Computed values

| compound | symmetry | case | functional | remark | result |
|---|---|---|---|---|---|
| Ta8Mo | No. 139 | - | vdW-DF-C09 | - | DOS near E_F (about ±0.2 eV) 1.189 states/eV per atom |
| lanthanum titanium trioxide | No. 12 | - | r²SCAN | - | DOS near E_F (about ±0.2 eV) 0.237 states/eV per atom |
| La5SnTe4 | No. 87 | (100) surface, 10.2 Å thick | r²SCAN+SOC | doubtful | DOS near E_F (about ±0.2 eV) 0.502 states/eV per atom |
| RhCu3 | No. 139 | (100) surface, 5.5 Å thick | vdW-DF3-opt1 | - | DOS near E_F (about ±0.2 eV) 1.116 states/eV per atom |
| NbVB | No. 139 | (100) surface, 6.6 Å thick | r²SCAN | - | DOS near E_F (about ±0.2 eV) 0.779 states/eV per atom |
| Ti2Nb3Ru5 | C2/m | (100) surface, 6.5 Å film | GGA-PBEsol | - | DOS near E_F (about ±0.2 eV) 1.012 states/eV per atom |
| Ni3AuBi8 | R-3 | (0001) surface, 7.5 Å film | WC | doubtful: the cells may differ in a second way, such as a distortion that only some of them made, so their differences needn't come from the stated change | DOS near E_F (about ±0.2 eV) 0.619 states/eV per atom |
| PtNi2Ag3O6 | No. 12 | (010) surface, 13.5 Å thick | HSE06 | - | DOS near E_F (about ±0.2 eV) 0.201 states/eV per atom; spin polarization near the Fermi level 82.42 %; maximum site-projected spin moment 1.617 Bohr magnetons |
| ScPdAu4 | No. 12 | (010) surface, 4.3 Å thick | GGA-PBEsol | - | DOS near E_F (about ±0.2 eV) 0.662 states/eV per atom |
| Ti3TaMn2 | - | slab model of the (101) surface, film thickness ~11 Å, plane indexed on the ordered lattice | GGA-PBEsol | - | DOS near E_F (about ±0.2 eV) 1.012 states/eV per atom; spin polarization near the Fermi level -6.95 %; maximum site-projected spin moment 2.946 Bohr magnetons |
| Ru4CoAl5 | P4/mmm | - | HSE12 | - | DOS near E_F (about ±0.2 eV) 0.414 states/eV per atom |
| MnAu4Ag | No. 123 | (101) surface, 9.4 Å thick | HSE06 | not the ground state; doubtful | DOS near E_F (about ±0.2 eV) 0.282 states/eV per atom; spin polarization near the Fermi level 7.37 % |
| NbRh | - | slab model of the (101) surface, around 11 angstroms thick, outermost niobium swapped out for tantalum | optB86b-vdW | - | DOS near E_F (about ±0.2 eV) 0.666 states/eV per atom |
| LaNi2SbN | No. 63 | (100) surface, 7.5 Å thick | BLYP | - | DOS near E_F (about ±0.2 eV) 0.768 states/eV per atom |
| C49 titanium disilicide | No. 63 | (110) surface, 6.8 Å thick | GGA-PBEsol | doubtful | DOS near E_F (about ±0.2 eV) 0.627 states/eV per atom |
| BaCa3Pd | - | slab model of the (10-10) surface, thickness: approx. 14 Å, indexing: ordered cell, substitution: Sr for outermost Ba | HSE06 | - | DOS near E_F (about ±0.2 eV) 0.632 states/eV per atom |
| LaNiCu2 | No. 160 | (11-20) surface, 6.2 Å thick | LDA | - | DOS near E_F (about ±0.2 eV) 0.572 states/eV per atom |
| BaMg2AgSi | No. 107 | (100) surface, 6.8 Å thick | vdW-DF2 | - | DOS near E_F (about ±0.2 eV) 0.650 states/eV per atom |
| MnCo2Al | No. 225 | (110) surface, 4.0 Å thick | HSE06 | - | DOS near E_F (about ±0.2 eV) 0.382 states/eV per atom; spin polarization near the Fermi level -18.68 %; maximum site-projected spin moment 3.687 Bohr magnetons |
| CoPdSn2 | No. 164 | (10-10) surface, 10.2 Å thick | BLYP | - | DOS near E_F (about ±0.2 eV) 0.705 states/eV per atom |
| V5Ru6Zn | No. 65 | (010) surface, 18.9 Å thick | LDA | - | DOS near E_F (about ±0.2 eV) 0.934 states/eV per atom |
| ScZr2Co | No. 62 | (100) surface, 12.3 Å thick | GGA-PBEsol | - | DOS near E_F (about ±0.2 eV) 1.279 states/eV per atom |
| BaGa2Ge2 | No. 164 | (10-11) surface, 13.4 Å thick | LDA | - | DOS near E_F (about ±0.2 eV) 0.132 states/eV per atom |
| aluminium | No. 139 | (110) surface, 22.0 Å thick | optB86b-vdW | doubtful | DOS near E_F (about ±0.2 eV) 0.479 states/eV per atom |